DFT results

ZnO (zinc oxide), barium-for-zinc substitution by r2SCAN (remark: this charge state isn't settled) -> nearest-neighbour Ba–O distance, charge state 0 2.42 Å, barium displacement from the lattice site in the 0 charge state 0.15 Å